Simulation summary

Compound & Space group & System & Method & Remark & Result \\
\hline
tetragonal Hg3BeS4 & I-42m, No. 121 & - & r²SCAN+rVV10 & - & elongation of the equilibrium crystal habit 1; flatness of the Wulff polyhedron 1.17; fractional area of the dominant set of symmetry-equivalent faces on the Wulff polyhedron 59 %; area-averaged γ of the equilibrium crystal shape (ECS) 0.45 J m-2; ΔEf (5 nm particle) -0.358 eV per atom; sphericity Ψ of the equilibrium particle shape 0.92 \\
rhombohedral MgTlAs & R-3m, No. 166 & - & optB86b-vdW & - & density 6.27 g/cm³; formation energy ΔEcp relative to the most competing phases 12 meV atom⁻¹; DOS at EF 0.07 per eV per atom \\
tetragonal Er5GaS4 & I4/m, No. 87 & - & r²SCAN+rVV10 & - & incompressibility 95 GPa \\
Ca2Ni6P3 & P-62m & - & r²SCAN & - & magnetic moment 0.0 Bohr magnetons per atom \\
(100) gamma′-Cu3Al surface & - & slab: large & BEEF-vdW, on RPBE's structures & - & adsorption energy ΔE_S calculated with the BEEF-vdW functional -1.32 eV \\
(041) orthorhombic Sc3Te surface & Cmcm, No. 63 & - & GGA-PBEsol & - & workfunction 3.5 eV \\
Hg3In & C222 & - & r²SCAN+rVV10 & - & density 11.98 g/cm³; formation energy ΔEcp relative to the most competing phases 16 meV atom⁻¹; E_coh 1.22 eV per atom; DOS at EF 0.32 per eV per atom \\
Ag5In2O6 & P-31m & - & r²SCAN & - & density 7.81 g/cm³; formation energy ΔEcp relative to the most competing phases 27 meV atom⁻¹; E_coh 3.57 eV per atom; DOS at EF 0.45 per eV per atom \\
monoclinic Li4Ni3Sn3Sb2O16 & Cm, No. 8 & - & r²SCAN+U & - & density 5.72 g/cm³; formation energy ΔEcp relative to the most competing phases 31 meV atom⁻¹ \\
orthorhombic Sr3MgZn7 & Cmcm, No. 63 & - & r²SCAN & - & density 4.52 g/cm³; formation energy ΔEcp relative to the most competing phases 29 meV atom⁻¹; E_coh 1.79 eV per atom; DOS at EF 0.58 per eV per atom \\
rhombohedral In6IrO12 & R-3, No. 148 & - & r²SCAN+rVV10 & - & volume per atom 12 A^3/atom \\
ZnGaPS & Cc & no spin & r²SCAN+rVV10 & - & calculated smallest valence-to-conduction band separation at the same k-point 2.30 eV \\
(102) tetragonal BaMg4Si3 surface & P4/mmm, No. 123 & - & r²SCAN & - & r2SCAN-calculated energy of nondissociative adsorption of H2 -0.07 eV \\
hexagonal Ti4CdC3 & P6_3/mmc, No. 194 & - & r²SCAN & - & volume per atom 13 A^3/atom \\
tetragonal ThMn4Al8 & I4/mmm, No. 139 & - & r²SCAN & - & incompressibility 95 GPa \\
orthorhombic YFeB2 & Pnma, No. 62 & - & r²SCAN & - & volume per atom 12 A^3/atom \\
TiCoNi2 & Amm2 & - & r²SCAN & - & magnetic moment 0.2 Bohr magnetons per atom \\
(10-13) hexagonal La3IrCu5 surface & P-6m2, No. 187 & - & r²SCAN & - & surface energy per unit area 1.0 J m-2 \\
rutile titanium dioxide & - & Mg interstitial defect (Mg_i) & r²SCAN & - & ΔV_rel(Mg_i) 14.7 Å3; M_tot(host cell + one Mg atom) − M_tot(host cell) 0.61 μB \\
cubic ScIrSb & F-43m, No. 216 & - & r²SCAN & - & enthalpy of formation -1.0 eV per atom \\
(110) monoclinic CaHo2Te2Se2 surface & P2/m, No. 10 & - & r²SCAN+rVV10 & - & surface energy per unit area 0.6 J m-2 \\
(100) tetragonal CeRh2As2 surface & P4/nmm, No. 129 & - & r²SCAN & - & surface energy per unit area 1.0 J m-2 \\
(001) tetragonal RbZn4As3 surface & P4/mmm, No. 123 & - & r²SCAN & may be polar & surface energy per unit area 0.7 J m-2 \\
tetragonal W2FeB2 & P4/mbm, No. 127 & - & r²SCAN & - & volume per atom 11 A^3/atom \\
monoclinic InGa7N8 & Cm, No. 8 & - & HSE & - & calculated Eg 2.7 eV \\
tetragonal IrIn3 & P4_2/mnm, No. 136 & - & RPBE & on (111) & electrochemical double layer capacitance per unit area at the RPBE level 18.6 μF/cm²; potential of zero charge (RPBE) -0.78 V \\
monoclinic Fe9Al15O32 & C2/m, No. 12 & neutral Al vacancy (V_Al) & r²SCAN & - & ΔM_tot per vacancy 0.51 μB \\
(201) orthorhombic ScMnGe surface & Pnma, No. 62 & - & r²SCAN & - & workfunction 3.7 eV \\
Ti4SnSe8 & P-3m1 & - & r²SCAN+rVV10 & - & modulus of elasticity in shear 26 GPa; Young modulus 65 GPa \\
double perovskite Ca2ScSbO6 & - & - & G₀W₀@r²SCAN & - & calculated Eg,dir − Eg (G0W0, no excitonic effects) 0.20 eV \\
monoclinic Ca2ZnGa3 & Cm, No. 8 & S interstitial defect (S_i) & r²SCAN & - & interstitial sulfur binding energy 0.78 eV; ΔV_rel(S_i) 24.4 Å3; M_tot(host cell + one S atom) − M_tot(host cell) 0.00 μB \\
(102) stannite Cu2HgGeTe4 surface & I-42m, No. 121 & slab: large & the study of adsorption in HSE06+D4 (starting from r²SCAN's structures) & at this coverage & H* adsorption energy ΔE_ads (hybrid DFT, HSE06+D4) -0.15 eV \\